Within phonons alone in r²SCAN, at 300 K, GaSc4Ge3O4 in #156 is found to have an electron mean free path λ at room temperature (r2SCAN, with any SOC correction) of 9.0 nm and a ρph(300 K) from r2SCAN with any SOC correction of 51.03 uOhm cm.

Be2PH in #166 was studied in r²SCAN+rVV10, where its formation energy from the elements equals -0.12 eV atom⁻¹.

Within r²SCAN, Zn4CuAg3Ge2Si2Te12 in #1 is found to have a formation energy from the elements of -0.22 eV atom⁻¹.

In6Cu3TlSiTe13 in #1 was studied in an optimally tuned hybrid (PBE-based), where its short-range HFX fraction αSR (tuned) equals 31.1 % and its position variance ⟨r²⟩ − ⟨r⟩² of the tuning Wannier function equals 3.27 Å².

Within phonons alone in PBEsol, at 300 K, Al2Zn2La in #139 is found to have an electron mean free path at room temperature of 13.5 nm.

Within r²SCAN+rVV10, Ag2CdGeTe2Se2 in C2 is found to have a magnetic moment of 0.00 μB per atom.

Ti3Al2MgO10 in #8 was studied in r²SCAN, where its B0 equals 189 GPa.

Within HSE, Cu3HgZn2GaSiTe8 in P222 is found to have a formation energy from the elements of -0.37 eV atom⁻¹.

Cs2Rb3KTa2O8 in R3 was studied in PBE0, where its calculated band gap Eg equals 5.64 eV.

aragonite CaCO3 in Pnma (temperature: 300) was studied in r²SCAN, where its lattice thermal conductivity along the c axis at room temperature (BTE, r2SCAN) equals 2.55 W m-1 K-1. Measurements on CaCO3 (Pnma) find a thermal conductivity of 2.23 W/(m K) (aragonite, polycrystal, 298 K, average over crystal orientations).

The (012) surface of ThCu5Sn in Pnma was studied in r²SCAN+rVV10, where its E_vac − EF equals 4.14 eV.

Zn4PtNi3 in #123 was studied in r²SCAN, where its minimum over directions of the r2SCAN phonon-limited resistivity ρ at room temperature equals 2.78 uOhm cm.